At the GW (G₀W₀@PBE) level, cubic perovskite RbGeI3 shows a theoretical energy band gap of 1.1 eV.
According to PBEsol, Cd2MnS3 (Imm2) (+2.25% uniaxial strain along [010], other dimensions held) has a mean distance to the closest neighbouring atom of 2.443 Å, a shortest center-to-vertex distance in the S coordination polyhedron of 2.391 Å and a d_max from S to its first coordination shell of 2.543 Å.